First-principles data

Nb1 O10 P2 Ta1 (Amm2, #38)
functional: HSE06 hybrid DFT
bulk modulus: 133 GPa